{"formula": "B11 TiAu(100) surface", "case": "outermost layer TiAu, subsurface TiAu", "xc": "r2SCAN", "surface energy γ [J/m²]": 2.0}
{"formula": "YAg3Te3", "sg": "R-3", "case": "(2-1-16) surface, ending in Ag2Te2 over AgTe", "xc": "r²SCAN+rVV10", "surface energy γ [J/m²]": 0.5}
{"formula": "Ba2UO2(PO4)2", "sg": "P-1", "case": "(111) surface, ending in 2 O over 4 O", "xc": "r2SCAN", "surface energy γ [J/m²]": 0.5}
{"formula": "NiMoO4(110) surface", "sg": "Cmcm, orthorhombic", "case": "outermost layer O, subsurface Mo and 3 O", "xc": "r²SCAN+U", "surface energy γ [J/m²]": 0.9}
{"formula": "Rb2MnCl4(001) surface", "sg": "I4/mmm, tetragonal", "case": "outermost layer Cl, subsurface Rb", "xc": "r²SCAN+U+rVV10", "surface energy γ [J/m²]": 0.2}
{"formula": "Cu2ZnGeSe2S2(100) surface", "sg": "Fmm2, orthorhombic", "case": "outermost layer a half-occupied layer of Cu2S2, subsurface ZnGeSe2", "xc": "r2SCAN", "surface energy γ [J/m²]": 0.6}
{"formula": "AuAlTe2(010) surface", "sg": "Ibam, orthorhombic", "case": "outermost layer Te, subsurface AuAl", "xc": "r²SCAN+rVV10", "surface energy γ [J/m²]": 0.2}
{"formula": "Zr6CuO(1-12) surface", "sg": "P-1, triclinic", "case": "outermost layer Zr, subsurface Zr4CuO", "xc": "r2SCAN", "surface energy γ [J/m²]": 1.6}
{"formula": "Ba3Sr4O7(107) surface", "sg": "Immm, orthorhombic", "case": "outermost layer O, subsurface Ba3Sr4O5", "xc": "r2SCAN", "surface energy γ [J/m²]": 0.5}
{"formula": "Mg3CdO4(110) surface", "sg": "Pmn2_1, orthorhombic", "case": "outermost layer CdO, subsurface MgO", "xc": "r2SCAN", "surface energy γ [J/m²]": 1.4}
{"formula": "defect zincblende Si3P4(100) surface", "case": "outermost layer a half-occupied layer of Si, subsurface 2 P", "xc": "r2SCAN", "surface energy γ [J/m²]": 0.8}
{"formula": "AgZnAl2(10-11) surface", "sg": "R-3m, rhombohedral", "case": "outermost layer a half-occupied layer of Zn, subsurface Al", "xc": "r2SCAN", "surface energy γ [J/m²]": 0.8}